Computed values

RbAu(SeO4)2 (C2/m) by hybrid DFT (HSE06) → electronic permittivity 3.11, refractive index 1.76, birefringence 0.375, reflectance below the gap 0.076, electronic polarisability 18.7 Å³ per formula unit
CuGaF6 (R-3), at 600 K by DFT (r2SCAN) → frequency below which heat is carried (50%) 81 cm-1, frequency below which heat is carried (90%) 191 cm-1